Relaxed structures from a DFT study of the aqueous cleavage of the Si-Br bond of Si(SiH3)3-Br (a cluster model of silicon after a halogen's etch) by HF; 4 further explicit waters

They can include metastable forms and fragments. Learned potentials proposed many of the starting structures.

The reactants' complex (1 Br, 1 F, 18 H, 4 O and 4 Si atoms, singlet), relaxed in B3LYP-D4 in a continuum of water:
28
pbc="F F F"
Si 0.624 -2.374 -2.184
Si -1.065 -1.811 -0.657
Si -2.785 -0.443 -1.485
Si -0.447 -1.428 1.573
Br -2.062 -3.927 -0.395
F 2.98 1.305 1.943
O -0.961 2.609 0.597
O 0.782 2.781 2.697
O 2.486 0.029 -0.036
O 0.096 0.717 -0.979
H 1.321 -1.191 -2.745
H 0 -3.136 -3.298
H 1.615 -3.252 -1.509
H -3.077 0.647 -0.519
H -4.023 -1.241 -1.685
H -2.39 0.154 -2.786
H 0.544 -2.46 1.978
H -1.665 -1.587 2.411
H 0.123 -0.082 1.807
H 2.78 0.768 1.09
H -1.797 2.266 0.949
H -0.36 2.689 1.381
H 1.083 3.688 2.859
H 1.592 2.284 2.45
H 3.159 0.151 -0.724
H 1.621 0.335 -0.435
H -0.3 1.439 -0.415
H 0.125 1.071 -1.881

The products' complex (1 Br, 1 F, 18 H, 4 O and 4 Si atoms, singlet), relaxed in B3LYP-D4 in a continuum of water:
28
pbc="F F F"
Si -3.193 0.01 0.876
Si -1.913 1.706 -0.132
Si -0.092 0.926 -1.399
Si -1.44 3.559 1.235
Br 0.04 0.538 2.102
F -2.953 2.337 -1.291
O 0.083 -2.613 1.096
O 2.115 -2.541 -2.616
O 2.374 -2.449 -0.044
O 3.026 -0.111 0.803
H -2.581 -1.33 0.692
H -4.533 -0.022 0.219
H -3.413 0.252 2.324
H -0.365 1.203 -2.84
H 1.175 1.617 -1.048
H 0.101 -0.539 -1.26
H -1.9 3.359 2.633
H 0.006 3.896 1.239
H -2.172 4.742 0.691
H 3.2 0.519 0.085
H -0.041 -1.692 1.428
H -0.655 -2.753 0.48
H 2.963 -2.467 -3.084
H 1.582 -1.798 -2.944
H 1.438 -2.569 0.366
H 2.281 -2.463 -1.06
H 2.683 -1.512 0.241
H 2.182 0.197 1.208

An intermediate (1 Br, 1 F, 18 H, 4 O and 4 Si atoms, singlet), relaxed in B3LYP-D4 in a continuum of water:
28
pbc="F F F"
Si -1.2 0.669 -1.552
Si -1.673 -0.406 0.474
Si -2.611 0.895 2.178
Si -2.278 -2.665 0.366
Br -4.34 -0.131 -0.555
F -0.049 -0.574 1.102
O 2.987 1.757 -2.511
O 3.273 0.523 -0.263
O 1.655 1.601 1.411
O 2.019 -1.716 -0.362
H 0.273 0.876 -1.689
H -1.636 -0.141 -2.718
H -1.837 2.009 -1.624
H -3.742 0.199 2.841
H -1.585 1.171 3.228
H -3.079 2.209 1.667
H -1.145 -3.517 0.84
H -3.444 -2.962 1.236
H -2.589 -3.083 -1.025
H 3.17 0.996 -1.164
H 2.066 1.648 -2.801
H 3.523 1.38 -3.229
H 2.689 1.019 0.421
H 2.845 -0.407 -0.342
H 2.002 1.709 2.311
H 0.994 0.882 1.471
H 2.461 -2.453 0.088
H 1.251 -1.488 0.2
